We ran HSE06 ΔSCF on r2SCAN+rVV10 geometries on a surface Mg atom (bonded to 5 O, and to C of the adsorbate; 0.2 Å above the adsorbate-free surface's top heavy atom) beside intact adsorbed hexafluorobutadiene on pristine MgO(100) (θ = 0.71 nm⁻²) (remark: its lab check passed, but had no case like this; its calibration, in a metal, may not carry over; at best metastable, as a reacted form is lower) and found that its Mg 2p3/2 BE (vs. E_vac of the adsorbate-free surface, one-point calibration to experiment) is 53.94 eV.

We ran HSE06 ΔSCF on r2SCAN+rVV10 geometries on a Mg atom (bonded to 4 N, and to O of the surface) of intact adsorbed bis(N,N'-diisopropylacetamidinato)magnesium on hydroxylated α-cristobalite SiO2(101) (single silanols, 4.9 OH/nm²) (θ = 0.61 nm⁻²) (remark: its lab check passed, but had no case like this; its calibration, in a metal, may not carry over; at best metastable, as a reacted form is lower) and found that its Mg 2p3/2 BE (vs. E_vac of the adsorbate-free surface, one-point calibration to experiment) is 55.85 eV.